{"compound": "BN (boron nitride)", "system": "O-on-N substitution (ON) in a sheet, 1 in 16", "method": "PBEsol", "substitution energy [eV]": 1.7}